First-principles data

* polar o-phase (Pca21) Hf0.5Zr0.5O2 (111) film with 6 layers of metal ions and vacuum on both sides, polar axis c, Hf and Zr in alternate planes, 1×2 cell, with 2 × (OH⁻ added on the positive face and H⁺ added on the negative face), doped with 2 Y for Hf and 1 O vacancy per 91 Å² cell, dopants in the middle layers: r2SCAN+rVV10 (remark: not checked against measurements) mean effective coordination number of Y 6.4, mean bond length of Y 2.274 Å, mean Bader charge of Y 2.24 e, shortest distance from Y to Y 6.39 Å, shortest distance from Y to O vacancy 2.10 Å, mean change in the bond vectors far from the dopants 0.02 Å